When a Ti atom (in I3Ti; bonded to 3 I, and to 2 O of the surface) of reacted TiI4 (split into I3Ti (on O and Zr) and I (on Zr)) on bare monoclinic ZrO2(-111) (coverage 0.75 per nm²) is calculated with r2SCAN ΔSCF on r2SCAN+rVV10 geometries (remark: not checked against measurements; other products may be lower; less sure, as electrons probably drifted into a level that the hole pulls down; less sure for a transition metal in a compound), the core-level Ti 2p3/2 binding-energy shift (relative to Ti bonded to 4 I in gaseous titanium tetraiodide) is -1.04 eV and the final-state (screening) part of the Ti 2p3/2 shift (relative to Ti bonded to 4 I in gaseous titanium tetraiodide) is -0.81 eV.
We ran PBEsol ΔSCF on r2SCAN+rVV10 geometries on a Ti atom (in C4H12N2Ti; bonded to 2 N, and to 2 Mo of the surface) of the adsorbed product of the step Ti(NMe2)3* → Ti(NMe2)2* + NMe2* (earlier: Ti(NMe2)4 dissociates at its bond to NMe2) on clean Mo(110) (coverage 0.89 per nm²) (remark: not checked against measurements; the product may have lower forms; less sure for a transition metal in a compound) and found that its core-level Ti 2p3/2 binding-energy shift (relative to Ti bonded to 4 N in gaseous Ti(NMe2)4, after adding the adsorbate-free surface's work function) is -1.56 eV.
When a Ti atom (in I2Ti; bonded to 2 I, and to 2 O of the surface) of the adsorbed product of the step O-H* + O-TiI3* → (O)2TiI2* + HI (earlier: TiI4 binds at O-H and loses I as HI) on anatase TiO2(001) hydroxylated to 4.7 terminal OH groups/nm² (coverage 0.78 per nm²) is calculated with r2SCAN ΔSCF on r2SCAN+rVV10 geometries (remark: not checked against measurements; the real surface's full reconstruction is left out; the product may have lower forms; less sure for a transition metal in a compound), the core-level Ti 2p3/2 binding-energy shift (relative to Ti bonded to 4 I in gaseous titanium tetraiodide) is -0.61 eV, the initial-state part of the Ti 2p3/2 shift (relative to Ti bonded to 4 I in gaseous titanium tetraiodide) is -0.12 eV and the final-state (screening) part of the Ti 2p3/2 shift (relative to Ti bonded to 4 I in gaseous titanium tetraiodide) is -0.49 eV.
When a Ti atom (bonded to 4 O, and to 3 O of the surface) of intact adsorbed Ti(OMe)4 on clean (0001)-oriented α-Al2O3 surface (coverage 0.73 per nm²) is calculated with HSE06 ΔSCF on r2SCAN+rVV10 geometries (remark: not checked against measurements; less sure, as electrons probably drifted into a level that the hole pulls down; less sure for a transition metal in a compound), the core-level Ti 2p3/2 binding-energy shift (relative to Ti bonded to 4 O in gaseous Ti(OMe)4) is 0.97 eV.
When a Ti atom (in Cl3Ti; bonded to 3 Cl, and to O of the surface) of the adsorbed product of the step O-H* + TiCl4 → O-TiCl3* + HCl on Ge(100)-(2×1) with every dimer capped by one OH and one H, the OH groups aligned on one side of the row (coverage 0.78 per nm²) is calculated with PBEsol ΔSCF on r2SCAN+rVV10 geometries (remark: not checked against measurements; the product may have lower forms; less sure, as electrons probably drifted into a level that the hole pulls down; less sure for a transition metal in a compound), the Ti 2p3/2 XPS peak shift in binding energy, referenced to Ti with 4 bonded Cl neighbours in TiCl4 vapour is -3.12 eV.
We ran r2SCAN ΔSCF on r2SCAN+rVV10 geometries on a surface Ti atom (bonded to 5 N, and to Si of the adsorbate; level with the adsorbate-free surface's top heavy atom) beside the adsorbed product of the step SiH4 → SiH3* + H* on pristine TiN(100) (coverage 0.86 per nm²) (remark: its lab check passed, but had no case like this; the program warned about the relaxation's electronic state; the product may have lower forms) and found that its Ti 2p3/2 binding energy shift relative to the substrate peak is 0.15 eV, its Ti 2p3/2 XPS shift due to initial-state effects, measured from the substrate's own peak is 0.12 eV and its final-state term of ΔE_B(Ti 2p3/2) relative to the substrate peak is 0.03 eV.